DFT results

| Compound | Case | Functional | Remark | Result |
|---|---|---|---|---|
| In-Zn-O in the amorphous phase, cation composition In:Zn = 1:1 | - | DFT-r2SCAN | a learned potential made the glass | mean Bader charge of In 1.92 e; mean Bader charge of Zn 1.29 e; mean Bader charge of O -1.28 e |
| MFM capacitor at 0 V (ferroelectric: Pca21 HfO2 (111), both electrodes: Si-terminated NiSi2 (111)) | 6-cation-layer film, CaF2-type NiSi2 electrodes strained to the film's lattice, monodomain, sharp interfaces, polarization referenced to the cubic fluorite phase | PBEsol on r2SCAN+rVV10 geometries | the same calculation in r2SCAN+rVV10 missed its lab check; the electrode is strained by up to 6.5%; includes any change in the interface's bonding | change in the electron barrier on polarization switching (pointing away from the electrode minus toward it) -0.42 eV |